DFT results

V_In close to the interface of HfO2 and In-terminated InAs(001), 6.7 Å into the InAs from interface 2, the lower cation-terminated (001) face of InAs against HfO2, at a site bonded to 4 As | r2SCAN (remark: one site in one model; one charge is only metastable; a broken-symmetry spin state; the same calculation in HSE06 missed its lab check) | (-1/-2) charge transition level above the VBM of InAs: 0.07 eV